Al1 Fe1 Li2 O4 [Pmn21], substitutional S on the O site (SO) (site 2 of 3), 1 in 16
functional: DFT (PBEsol)
total spin moment ms of the cell: 20 μB
maximum spin magnetic moment on a single atom: 3.911 μB

Cu12InGaSn2 [P-6m2]
functional: DFT (LDA)
DOS within ~0.4 eV of EF: 0.291 states/eV per atom

(100)-oriented Ir7 Rh3 surface [C2/m], 13.5 Å film
functional: hybrid DFT (HSE06)
remark: doubtful: it includes the strain energy of another functional's geometry
γ_surf: 3.05 J m-2

CsCl-type MnRh
functional: SOGGA
DOS within ~0.4 eV of EF: 0.774 states/eV per atom
spin polarization P close to the Fermi level: 72.92 %
maximum spin magnetic moment on a single atom: 3.387 μB
lab value: MnRh (tetragonal CuAu (L1_0) type, P4/mmm): ordered moment = 2.3 μB (for Mn, 77 K, neutron diffraction)

CdHgZn2Te4 [Amm2], neutral Cd vacancy, 32-atom cell
functional: r2SCAN+rVV10
remark: doubtful: the moment doesn't fit the electron count, so bands are partly filled on this k-mesh
total spin moment ms of the cell: 1.001 μB
maximum spin magnetic moment on a single atom: 0.103 μB

Ca1 La2 Pd1 Pt2 Sn3 [Amm2]
functional: PET-OMat-S (machine-learned potential)
Hill shear modulus: 36.52 GPa
VRH-averaged elastic modulus E: 95.51 GPa
Poisson's ratio (Hill): 0.307
longitudinal sound speed in the polycrystalline material: 3.799 km/s
vt (polycrystal): 2.003 km/s
Debye temperature from elastic constants: 232.0 K

Nb6 Rh1 W1 [I4/mmm], neutral Rh-on-Nb antisite defect (RhNb) (8-fold site), 32-atom cell, from the pure elements
functional: hybrid DFT (HSE06)
remark: doubtful: it includes the strain energy of another functional's geometry
defect formation enthalpy ΔHf: -0.66 eV

Li5AlS4 [P21/m], neutral Al-on-S antisite (site 2 of 3), 40-atom cell
functional: r2SCAN+rVV10
calculated largest Eg near the Fermi energy: 1.555 eV
calculated HOMO-LUMO gap: 0.959 eV

In4Al2As5Sb [P3m1], neutral In-on-As antisite (site 1 of 5), 36-atom cell
functional: PBEsol0
remark: doubtful: the moment doesn't fit the electron count, so bands are partly filled on this k-mesh
calculated HOMO-LUMO gap: 0.000 eV
total spin moment ms of the cell: 1.5 μB
maximum spin magnetic moment on a single atom: 0.134 μB

In4 Ir1 Sc5 [P4/mmm]
functional: MACE-MPA-0 (machine-learned potential)
elastic stiffness c44: 55.49 GPa
Poisson's ratio (Hill): 0.283
longitudinal sound speed in the polycrystalline material: 4.189 km/s
vt (polycrystal): 2.305 km/s
Debye temperature from elastic constants: 275.1 K

Ca1 P2 Zn2 [P-3m1], substitutional Te on the P site (TeP), 1 in 12
functional: DFT (PBEsol)
substitutional energy: 0.97 eV

Ge2 P2 Sr1 [R-3m], ultrathin sheet, 1 layer
functional: rVV10
E_vac − E_VBM: 4.66 eV